Q: What does r²SCAN give for an O vacancy with added N near the interface of orthorhombic Hf0.5Zr0.5O2(100) on amorphous SiO2 (within orthorhombic-phase Hf0.5Zr0.5O2 at a distance of 0.3 Å from interface 1) (remark: one site in one model; shallow levels aren't counted; includes a wider rearrangement of the stack)?
A: The stable charge with the Fermi level at the VBM of orthorhombic Hf0.5Zr0.5O2 is 3 e and the stable charge with the Fermi level at the CBM of orthorhombic Hf0.5Zr0.5O2 is -1 e.